1. FeMnNi2 (No. 25): MACE-MPA-0 (machine-learned potential) transverse sound velocity vt of the polycrystalline aggregate 3.361 km s⁻¹, elastic Debye temperature θD 490.5 K
2. W2B3 (Cmcm): DFT (PBEsol) formation energy -0.26 eV/atom
3. TaRu4Au (F-43m): HSE06 hybrid DFT lowest zone-center optical phonon frequency (negative if imaginary) -73.02 cm-1
4. SiTe3 (No. 123): DFT (PBEsol) formation energy 0.19 eV/atom
5. PbSe (I-43m): TASK onset energy of strong light absorption (abs. coeff. 10/μm) 3.554 eV, reflectivity at 589 nm 11.96 %, real refractive index (589 nm) 2.057, k (589 nm) 0.000, real refractive index (193 nm) 1.404, k (193 nm) 2.338 [observed: PbSe (Fm-3m): refractive index = 4.75 (at 10000 nm, 300 K)]
6. Ir4La2Mg3Ca (No. 21): MACE-MPA-0 (machine-learned potential) V/N 21.9 Å³/atom
7. PtTi5 (No. 65): r2SCAN meta-GGA formation energy -0.38 eV/atom
8. VTiO4 (No. 119), +1.5% biaxial strain parallel to (001), zero out-of-plane strain: DFT (PBEsol) calculated band gap Eg 0.00 eV